DFT results

AlPtMnTi (space group F-43m) was studied in PBEsol+DMFT, where its largest screened d-shell local moment in the paramagnetic phase equals 0.147 μB and its maximum equal-time d-shell moment equals 1.752 μB.